Simulation summary

Formula  Symmetry  Theory  Splitting of the top two valence bands [eV]
FrSbF6  R-3, No. 148  r²SCAN  0.00
AgBi(SeO4)2  I-4, No. 82  r²SCAN  0.29
KInP2S7  C2, No. 5  r²SCAN+rVV10  0.19
BaSr2PbO5  Immm, No. 71  r²SCAN  0.18
Ba3Si3ON5Cl  Cc, No. 9  r²SCAN  0.22
Bi2SnS4  C2/m  r²SCAN+rVV10  0.03
BaPm2PtO5  P4/mbm, No. 127  r²SCAN  0.06
Cs6ICl5  C2/m, No. 12  r²SCAN+rVV10  0.00
CsGeF5  Imma, No. 74  r²SCAN  0.02
AcO(NO3)  Pmmn, No. 59  r²SCAN  0.00
lutetium scandate (LuScO3)  P63/mmc, No. 194  r²SCAN  0.15
RbAgAu2S2  C2/m  r²SCAN+rVV10  0.53
K2AlHF4  P4/mmm, No. 123  r²SCAN  1.47
C9H11N3O2  P-1  r²SCAN+rVV10  0.02
Cs2SrAs2O7  C2/c, No. 15  r²SCAN  0.00
Ba4HfAs4  P42/nmc, No. 137  r²SCAN+rVV10  0.00
strontium selenite (SrSeO3)  P21/c, No. 14  r²SCAN+rVV10  0.00
TlBa2YO5  Cmc21  r²SCAN  0.00
C12H12N4O3  P-1, No. 2  r²SCAN+rVV10  0.09
LiBaNb2O6F  I-4m2, No. 119  r²SCAN  0.00
silicon tetrabromide (SiBr4)  P21/c, No. 14  r²SCAN+rVV10  0.00
C12H9NO3  P-1, No. 2  r²SCAN+rVV10  0.02
AgInBr4  P-42c, No. 112  r²SCAN+rVV10  0.00
LaTa(PO4)2(SO4)  Cc, No. 9  r²SCAN  0.18